Computed values

SrLaAsTe (R3m)
functional: r2SCAN+rVV10
elastic tensor component C11: 92.3 GPa
elastic tensor component C12: 26.2 GPa
elastic tensor component C13: 33.9 GPa
elastic tensor component C33: 79.3 GPa
elastic tensor component C44: 39.3 GPa
elastic tensor component C14: 12.8 GPa

tetragonal As2V3 (P4/m, tetragonal)
functional: r2SCAN meta-GGA
elastic tensor component C16: 15.2 GPa

L21 Au2InMn
functional: r2SCAN meta-GGA
elastic tensor component C11: 115 GPa
elastic tensor component C12: 112 GPa
elastic tensor component C44: 45.8 GPa

C12H16O2 (P-1)
functional: r2SCAN+rVV10
elastic tensor component C45: 1.4 GPa
elastic tensor component C46: 0.1 GPa
elastic tensor component C56: 0.3 GPa